First-principles data

r2SCAN run on trigonal Pd₂PtTe₃Se₃(112̄0) surface (P3m1), 3.9 Å thin film finished: surface energy = 0.4 J m-2
PET-OMat-S (machine-learned potential) run on V5W4Cr (P4/mmm), (110) surface, 8.5 Å film finished: surface energy = 2.8 J m-2
PBEsol run on monoclinic LaSbP₂(010) surface (Cm), 15.9 Å thin film (remark: doubtful: the cells may differ in a second way, such as a distortion that only some of them made, so their differences needn't come from the stated change) finished: surface energy = 0.9 J m-2
MEAM (force field) run on FeCo5Ni12 (Cmmm), (100) surface, 10.4 Å film finished: surface energy = 2.0 J m-2
optPBE-vdW run on Mg2Ir2Al (Immm), (100) surface, 7.8 Å film finished: surface energy = 1.8 J m-2
PBEsol run on rhombohedral platinum nickel silicide PtNi₂Si₄(112̄0) surface (R3̄m), 9.2 Å thin film finished: surface energy = 1.7 J m-2
BEEF-vdW run on GeO2 (Pna21), (010) surface, 14.3 Å film (remark: doubtful: it includes the strain energy of another functional's geometry) finished: surface energy = 1.3 J m-2
PET-OMat-S (machine-learned potential) run on orthorhombic CaMgNi₂In₄ intermetallic (Amm2), (010) facet, 8.4 Å thin film finished: surface energy = 0.8 J m-2
r2SCAN run on tetragonal ScZr₂Ni₂ intermetallic (P4/mbm), (100) facet, 10.9 Å thin film finished: surface energy = 1.8 J m-2
PET-OMAD-S (machine-learned potential) run on rhombohedral CaAg₄ZnGa₂ intermetallic (R3̄m), (101̄0) facet, 6.4 Å thin film finished: surface energy = 0.9 J m-2
r2SCAN run on hexagonal ThCd₂ intermetallic (P6/mmm), (101̄1) facet, 10.6 Å thin film finished: surface energy = 1.0 J m-2
PBEsol run on C49 HfGe₂(110) surface, 7.3 Å thin film finished: surface energy = 1.8 J m-2